r2SCAN predicts that N on O's site next to a vacancy of O in monoclinic HfO2 in P21/c (in its lowest form at each charge) (remark: the supercell may bias an open shell's anisotropy; not checked against measurements) has a minimum principal component of the elastic dipole tensor for q = 0 (positive = expansive) of -1.2 eV, an intermediate principal elastic dipole component, charge 0 (sign convention: positive = expansive) of -0.4 eV and an elastic dipole tensor, max. principal value (q = 0, > 0 for expansion) of 1.5 eV.